{"formula": "OsRuAs4", "sg": "P2/m", "case": "(110) surface, 5.3 Å film", "xc": "DFT (PBEsol)", "EA [eV]": 4.41}
{"formula": "B3Al2As5(100) surface", "sg": "C2", "case": "12.4 Å thick", "xc": "HSE06@PBE", "EA [eV]": 3.47}
{"formula": "scheelite-type PbMoO4(001) surface", "case": "12.3 Å thick", "xc": "RPBE", "EA [eV]": 4.19}
{"formula": "Hg2OI", "sg": "C2/c", "case": "sheet, 2 layers", "xc": "PBE+D3(BJ)", "remark": "doubtful: the cells may differ in a second way, such as a distortion that only some of them made, so their differences needn't come from the stated change", "EA [eV]": 4.19}